{"formula": "TaMoIr2", "sg": "Cmmm", "xc": "DFT-r2SCAN", "electron-phonon coupling strength λ": 0.622, "electronic mean free path ℓ at 300 K [nm]": 6.838}
{"formula": "Pb5S4Se", "sg": "R3m", "xc": "DFT-r2SCAN", "conduction-band effective mass [m0]": 0.64}